When thermal ALD of CoSi2 on Co/Si-terminated CoSi2(110) from Co(CO)3(NO), then Si2H6 (doses: 10 Pa for 2 s then 100 Pa for 10 s, with 5 s purges) is calculated with a mean-field microkinetic model on RPBE//rev-vdW-DF2 (worse than guessing on published processes) (remark: this model missed its lab check; the model has no sink for the precursor's carbon, so any that stays limits growth; saturation is unsure, as dense layers rebuild the surface; no growth of CoSi2, with solid SiO2 favoured; that may be false, as this functional puts deposition too far uphill; not yet steady), the net Co growth per cycle (400 °C) is 0.11 atoms/nm² and the net Si growth per cycle (400 °C) is 0.22 atoms/nm².